Calculated properties

AlSb (space group P3m1), Te substituting for Sb, under -0.75% of biaxial strain in the (0001) plane, 1 in 18 / GGA-PBEsol / computed widest gap in the density of states around EF: 0.986 eV / computed energy gap between occupied and unoccupied states: 0.000 eV; vs measured: undoped AlSb (zincblende, F-43m): band gap 1.58 eV (300 K)
Sc₅InAlN₇ (space group Cm), neutral V_Sc (site 4 of 5), calculated in a cell of 28 atoms / r²SCAN (remark: doubtful: the moment doesn't fit the electron count, so bands are partly filled on this k-mesh) / total spin magnetic moment of the cell: 2.162 μB / largest single-site spin moment (m_max): 0.318 μB
ordered Sn₀.₅Si₀.₅O₂ (space group Cmmm), F_O (3-fold site), 1 out of 16 / SevenNet-l3i5 (machine-learned potential) / substitution energy E_sub: 0.5 eV
TlGaTeS (space group R3m), free-standing 2D crystal, 1 monolayer / PBEsol+D3(BJ)-ATM / computed electronic band gap: 0.0 eV
SnGeSe4 (space group I-4), neutral Sn vacancy, under +0.8% of biaxial strain in the (001) plane, 30-atom cell, from the pure elements / PET-MAD-S 1.6 (machine-learned potential) / formation energy E_f: 3.3 eV
Ta₂O₅(010) slab (space group Cmmm), 19.7 Å thick film / MACE-MPA-0 (machine-learned potential) / E_surf: 0.7 J/m²
ordered Bi₂Se₂.₅Te₀.₅ (space group C2/m), free-standing 2D crystal, 1 monolayer / PBE+D3(BJ) / computed electronic band gap: 0.9 eV
hexagonal GaS, free-standing 2D crystal, thickness of 2 layers / r2SCAN+D3(BJ) / CBM depth below vacuum: 3.8 eV
BaCu₂PAs (space group I4mm) / PET-MAD-S 1.6 (machine-learned potential) (remark: without LO-TO splitting) / highest Γ-point phonon frequency: 272 cm⁻¹
ordered Ga₀.₅Al₀.₅Sb (space group Cm) / MACE-MPA-0 (machine-learned potential) / Hill-averaged shear modulus GH: 25.60 GPa / Young's modulus (Voigt–Reuss–Hill average): 65.87 GPa / Hill-averaged Poisson ratio: 0.287 / empirical Vickers hardness estimate: 3.866 GPa; vs measured: Ga0.5Al0.5Sb (alloy, F-43m): Knoop hardness 335 kgf/mm² (polycrystal)
In₃GaTe₂Se₂ (space group P3m1), Br_Se (next to 3 Ga), 1 out of 8 / DFT-LDA (remark: doubtful) / total spin magnetic moment of the cell: 0.000 μB / largest single-site spin moment (m_max): 0.000 μB
fluorite CdF₂(111) slab, 12.5 Å thick film / r²SCAN / E_surf: 0.5 J/m²